formula; system; functional; remark; result
Ge diffusion along the coincident-site Rh(111)/SiO2(0001) heterointerface (O-terminated α-quartz SiO2); periodic interface cell with 13:4 surface cells, 13.9° between the lattices, SiO2 strain -1.5% × -1.5%; r2SCAN; "this method missed its lab check; an idealized interface; metastable, as the host can rebuild around the defect"; "Q = E_f + Em along [-101] (E_f = 0 if no defect must form) 1.87 eV; Q = E_f + Em along [1-21] (E_f = 0 if no defect must form) 1.87 eV; activation energy in the easiest direction minus the bulk value -1.21 eV"
glassy In2O3; "In atom (bonded to 6 O; 3.90 Å from the defect) at interstitial H (charge +1; as a hydroxyl; nearest metals In at 2.4 Å, In at 2.7 Å, In at 2.8 Å, In at 2.9 Å and In at 3.7 Å)"; r2SCAN; "not checked against measurements; a learned potential made the glass; without the cell's charged background, about 0.2 eV higher per unit of positive charge; with the core hole its sign may differ"; "initial-state ΔBE(In 1s) vs. the In mean in the defect-free film -0.26 eV; change in the atom's initial-state In 1s binding energy on introducing the defect 0.00 eV"